Computed values

[B2GP-PLYP-D3(BJ)//ωB97X-D3(BJ)] gaseous SiI(NMe2)3, name: tris(dimethylamino)iodosilane (remark: not checked against measurements; the ion is at best metastable): anion vertical detachment energy = 1.71 eV